Compound	Space group	Case	Theory	Remark	Result	experiment
CrNb₂TaN₂ (100)	P4/nmm	slab thickness = 7.6 Å	PBEsol	doubtful	magnetic moment 0.1 Bohr magnetons per atom	-
HfCuGaAl	Pmmm	Zn substituting for Ga, 1 in 8	PBEsol	-	electronic DOS in a window of about ±0.4 eV centered on the Fermi energy 0.383 states/eV per atom	-
cubic In₂Ge₂O₇	-	Ca replacing In (Ca_In), substituted fraction x = 1/8	DD-r²SCANH	doubtful: the k-mesh, or the interpolation on it, may be too coarse	calculated largest energy gap near the Fermi level 3.258 eV; calculated electronic gap between occupied and empty levels 0.000 eV	undoped In2Ge2O7 (C2/m): band gap = 4.43 eV
In2Al5GeSb6	P1	far pair	r2SCAN	doubtful: the reference from which the result counts may be unsound	defect–defect interaction energy (negative if attractive) 0.093 eV	-
Mo₂C (10-10)	P-31m	slab thickness = 9.0 Å	PBEsol	-	work function 4.5 eV	Mo2C (phase not stated): work function = 4.74 eV
Fe13Ir3	P4/mmm	neutral Fe vacancy (site 2 of 4), 32-atom cell, Ir-rich	r2SCAN	-	ΔE_f 1.7 eV	-
Pd₂Ti₃Hf (110)	P4mm	slab thickness = 4.4 Å	PBEsol	-	electronic DOS in a window of about ±0.2 eV centered on the Fermi energy 1.387 states/eV per atom	-
B2S2O9	C2	sheet, 2 layers	SOGGA	-	ionisation energy 9.5 eV	-